Simulation summary

Crystal & Space group & Method & Result \\
\hline
IrTe7Br7 & P-1 & r2SCAN+rVV10 & electric field gradient (EFG) Vzz at iridium nuclei -3.69 ×10²¹ V/m²; asymmetry parameter η of the Ir EFG tensor 0.15; magnitude of the Ir quadrupole coupling constant 72.9 MHz; highest nuclear quadrupole resonance frequency of iridium 36.6 MHz \\
In2IrMgBa & P4/mmm & r2SCAN meta-GGA & electric field gradient (EFG) Vzz at iridium nuclei 5.43 ×10²¹ V/m²; asymmetry parameter η of the Ir EFG tensor 0.00; magnitude of the Ir quadrupole coupling constant 107 MHz; highest nuclear quadrupole resonance frequency of iridium 53.6 MHz \\
Ba2MgAu2 & Ibam & r2SCAN meta-GGA & electric field gradient (EFG) Vzz at gold nuclei 20.2 ×10²¹ V/m²; asymmetry parameter η of the Au EFG tensor 0.47; magnitude of the Au quadrupole coupling constant 268 MHz; highest nuclear quadrupole resonance frequency of gold 139 MHz \\
ScAuBaTe3 & C2/m & r2SCAN+rVV10 & electric field gradient (EFG) Vzz at gold nuclei 7.95 ×10²¹ V/m²; asymmetry parameter η of the Au EFG tensor 0.50 \\
IrFeO4 & P2/c & r2SCAN+U & electric field gradient (EFG) Vzz at iridium nuclei 7.98 ×10²¹ V/m²; asymmetry parameter η of the Ir EFG tensor 0.91; magnitude of the Ir quadrupole coupling constant 158 MHz; highest nuclear quadrupole resonance frequency of iridium 89.0 MHz \\
Al5PtCa & P4/mmm & r2SCAN meta-GGA & electric field gradient (EFG) Vzz at platinum nuclei 5.25 ×10²¹ V/m²; asymmetry parameter η of the Pt EFG tensor 0.00 \\
LaIr2Ga3 & Cmcm & r2SCAN meta-GGA & electric field gradient (EFG) Vzz at iridium nuclei -16.1 ×10²¹ V/m²; asymmetry parameter η of the Ir EFG tensor 0.53 \\
PtNi5 & P-62m & r2SCAN meta-GGA & electric field gradient (EFG) Vzz at platinum nuclei 0.79 ×10²¹ V/m²; asymmetry parameter η of the Pt EFG tensor 0.00 \\
SrPt6B2 & P6/mmm & r2SCAN meta-GGA & electric field gradient (EFG) Vzz at platinum nuclei 17.6 ×10²¹ V/m²; asymmetry parameter η of the Pt EFG tensor 0.19 \\
PtMgGe2 & Cmcm & r2SCAN meta-GGA & electric field gradient (EFG) Vzz at platinum nuclei -2.09 ×10²¹ V/m²; asymmetry parameter η of the Pt EFG tensor 0.65 \\
Ga2CuPt4Cr & P4/mmm & r2SCAN meta-GGA & electric field gradient (EFG) Vzz at platinum nuclei 12.9 ×10²¹ V/m²; asymmetry parameter η of the Pt EFG tensor 0.20 \\
AuCu14Pt & Amm2 & r2SCAN meta-GGA & electric field gradient (EFG) Vzz at platinum nuclei -10.4 ×10²¹ V/m²; asymmetry parameter η of the Pt EFG tensor 0.38; electric field gradient (EFG) Vzz at gold nuclei -19.9 ×10²¹ V/m²; asymmetry parameter η of the Au EFG tensor 0.20; magnitude of the Au quadrupole coupling constant 263 MHz; highest nuclear quadrupole resonance frequency of gold 132 MHz \\
HgCaCsCl5 & C2/c & r2SCAN+rVV10 & electric field gradient (EFG) Vzz at mercury nuclei -11.6 ×10²¹ V/m²; asymmetry parameter η of the Hg EFG tensor 0.60; magnitude of the Hg quadrupole coupling constant 109 MHz; highest nuclear quadrupole resonance frequency of mercury 57.6 MHz \\
AuAsTe2 & P2 & r2SCAN+rVV10 & electric field gradient (EFG) Vzz at gold nuclei -41.4 ×10²¹ V/m²; asymmetry parameter η of the Au EFG tensor 0.38; magnitude of the Au quadrupole coupling constant 547 MHz; highest nuclear quadrupole resonance frequency of gold 280 MHz \\
Hf3NiAu2Zn3 & P-62m & r2SCAN meta-GGA & electric field gradient (EFG) Vzz at hafnium nuclei 8.89 ×10²¹ V/m²; asymmetry parameter η of the Hf EFG tensor 0.32; magnitude of the Hf quadrupole coupling constant 724 MHz; highest nuclear quadrupole resonance frequency of hafnium 154 MHz \\
PtRhLa & Imma & r2SCAN meta-GGA & electric field gradient (EFG) Vzz at platinum nuclei -27.6 ×10²¹ V/m²; asymmetry parameter η of the Pt EFG tensor 0.06 \\
AlGaIr2 & P4/mmm & r2SCAN meta-GGA & electric field gradient (EFG) Vzz at iridium nuclei -0.48 ×10²¹ V/m²; asymmetry parameter η of the Ir EFG tensor 0.00; magnitude of the Ir quadrupole coupling constant 9.48 MHz; highest nuclear quadrupole resonance frequency of iridium 4.74 MHz \\
BiAu4Ag4 & I4/mmm & r2SCAN meta-GGA & electric field gradient (EFG) Vzz at gold nuclei -2.63 ×10²¹ V/m²; asymmetry parameter η of the Au EFG tensor 0.14; magnitude of the Au quadrupole coupling constant 34.8 MHz; highest nuclear quadrupole resonance frequency of gold 17.5 MHz \\
CrGeIrO6 & P42nm & r2SCAN+U & electric field gradient (EFG) Vzz at iridium nuclei 24.2 ×10²¹ V/m²; asymmetry parameter η of the Ir EFG tensor 0.20; magnitude of the Ir quadrupole coupling constant 478 MHz; highest nuclear quadrupole resonance frequency of iridium 241 MHz \\
Au2Pd5Mn & Pbam & r2SCAN meta-GGA & electric field gradient (EFG) Vzz at gold nuclei -4.27 ×10²¹ V/m²; asymmetry parameter η of the Au EFG tensor 0.21 \\
CuPt2Ca2 & Immm & r2SCAN meta-GGA & electric field gradient (EFG) Vzz at platinum nuclei -36.2 ×10²¹ V/m²; asymmetry parameter η of the Pt EFG tensor 0.84 \\
AuAgCu & P21/m & r2SCAN meta-GGA & electric field gradient (EFG) Vzz at gold nuclei -13.8 ×10²¹ V/m²; asymmetry parameter η of the Au EFG tensor 0.02; magnitude of the Au quadrupole coupling constant 183 MHz; highest nuclear quadrupole resonance frequency of gold 91.3 MHz \\
Rh4IrPt4 & I4/mmm & r2SCAN meta-GGA & electric field gradient (EFG) Vzz at platinum nuclei 0.74 ×10²¹ V/m²; asymmetry parameter η of the Pt EFG tensor 0.48 \\
Sn2OsNiNb2 & I-42d & r2SCAN meta-GGA & electric field gradient (EFG) Vzz at osmium nuclei 3.18 ×10²¹ V/m²; asymmetry parameter η of the Os EFG tensor 0.00; magnitude of the Os quadrupole coupling constant 66.0 MHz; highest nuclear quadrupole resonance frequency of osmium 33.0 MHz \\
AuSb4 & P21/c & r2SCAN+rVV10 & electric field gradient (EFG) Vzz at gold nuclei 10.2 ×10²¹ V/m²; asymmetry parameter η of the Au EFG tensor 0.84; magnitude of the Au quadrupole coupling constant 136 MHz; highest nuclear quadrupole resonance frequency of gold 75.3 MHz \\
C9H6O3OsTe & P21/c & r2SCAN+rVV10 & electric field gradient (EFG) Vzz at osmium nuclei -34.5 ×10²¹ V/m²; asymmetry parameter η of the Os EFG tensor 0.03; magnitude of the Os quadrupole coupling constant 718 MHz; highest nuclear quadrupole resonance frequency of osmium 359 MHz \\
PdMnF6 & R-3 & r2SCAN+U & electric field gradient (EFG) Vzz at manganese nuclei -0.23 ×10²¹ V/m²; asymmetry parameter η of the Mn EFG tensor 0.30; magnitude of the Mn quadrupole coupling constant 1.84 MHz; highest nuclear quadrupole resonance frequency of manganese 0.542 MHz; electric field gradient (EFG) Vzz at fluorine nuclei 16.7 ×10²¹ V/m²; asymmetry parameter η of the F EFG tensor 0.29 \\
In3HgF3 & P21/m & r2SCAN+rVV10 & electric field gradient (EFG) Vzz at mercury nuclei 24.9 ×10²¹ V/m²; asymmetry parameter η of the Hg EFG tensor 0.46; magnitude of the Hg quadrupole coupling constant 233 MHz; highest nuclear quadrupole resonance frequency of mercury 121 MHz \\
Al5Cu2Ce & Immm & r2SCAN meta-GGA & electric field gradient (EFG) Vzz at copper nuclei 1.16 ×10²¹ V/m²; asymmetry parameter η of the Cu EFG tensor 0.70; magnitude of the Cu quadrupole coupling constant 6.17 MHz; highest nuclear quadrupole resonance frequency of copper 3.33 MHz \\
Au2Rb4Cs2O & I4/mmm & r2SCAN meta-GGA & electric field gradient (EFG) Vzz at gold nuclei -6.47 ×10²¹ V/m²; asymmetry parameter η of the Au EFG tensor 0.00; magnitude of the Au quadrupole coupling constant 85.6 MHz; highest nuclear quadrupole resonance frequency of gold 42.8 MHz \\
AuTi2Si2 & P4/mbm & r2SCAN meta-GGA & electric field gradient (EFG) Vzz at gold nuclei -4.36 ×10²¹ V/m²; asymmetry parameter η of the Au EFG tensor 0.00 \\
Pt3Co3Hf2 & Pmmm & r2SCAN meta-GGA & electric field gradient (EFG) Vzz at hafnium nuclei 3.80 ×10²¹ V/m²; magnitude of the Hf quadrupole coupling constant 309 MHz; highest nuclear quadrupole resonance frequency of hafnium 60.9 MHz \\